trigonal Mg6RhAg2 (P-3m1, trigonal) by r2SCAN+D3(BJ) → average DOS within approximately ±0.4 eV of the Fermi level 0.340 states/eV per atom
Hf5ZrN6 (R32) by r2SCAN+SOC → average DOS within approximately ±0.4 eV of the Fermi level 0.238 states/eV per atom
rhombohedral Ti4MoC5 (R-3m, rhombohedral), Sc substituting for Ti (site 1 of 2), site fraction 1/16 by DFT-r2SCAN → average DOS within approximately ±0.4 eV of the Fermi level 0.224 states/eV per atom
C54-TiSi2, Rh substituting for Ti, Rh doping level: 6.25% by DFT-PBEsol → average DOS within approximately ±0.4 eV of the Fermi level 0.341 states/eV per atom
tetragonal FePt2Ni (P4/mmm, tetragonal), Ir substituting for Ni, site fraction 1/8 by SOGGA → average DOS within approximately ±0.4 eV of the Fermi level 1.012 states/eV per atom, spin polarization near the Fermi level -46.80 %, total magnetic moment per cell 37.02 Bohr magnetons, maximum atom-resolved spin moment 3.143 Bohr magnetons
tetragonal V2CoPd (P4/mmm, tetragonal), Cd substituting for Pd, site fraction 1/8 by DFT-r2SCAN → average DOS within approximately ±0.4 eV of the Fermi level 0.980 states/eV per atom
rhombohedral Mg3Pd4Sb (R-3m, rhombohedral), Ga substituting for Sb, site fraction 1/4 by BEEF-vdW → average DOS within approximately ±0.4 eV of the Fermi level 0.337 states/eV per atom
Ba3Zn2Sn2 (C2/m), neutral Zn vacancy, 28-atom cell by DFT-HSE06 → average DOS within approximately ±0.4 eV of the Fermi level 0.448 states/eV per atom
orthorhombic Y2CoIn8 (Cmmm, orthorhombic) by DFT-PBEsol → average DOS within approximately ±0.4 eV of the Fermi level 0.406 states/eV per atom
ScRhCuAl (F-43m), Pd substituting for Rh, 1 in 8 by AM05 → average DOS within approximately ±0.4 eV of the Fermi level 0.546 states/eV per atom
tetragonal AuCu2AlS4 (I-42m, tetragonal) by r2SCAN+SOC → average DOS within approximately ±0.4 eV of the Fermi level 0.596 states/eV per atom
TiMo3Se3Te5 (P1), Sb substituting for Se (next to 1 Mo and 2 Ti), 1 in 6 by HSEsol → average DOS within approximately ±0.4 eV of the Fermi level 0.302 states/eV per atom